First-principles data

Task: estimate the HSE06 with spin-orbit coupling result for K2Bi2Ta2WO12 [Pc, no. 7].
Answer: Rashba character of the spin texture around the conduction band minimum in HSE06 50 %, proportion of conduction band edge spin polarization along one axis, HSE06 hybrid functional 100 %, overall proportion of CBM spin polarization along one axis from HSE06 100 %, ΔE_valley (VBM, HSE06) 0.000 meV and difference between the minimum direct gap and the fundamental gap (HSE06+SOC) 0.04 eV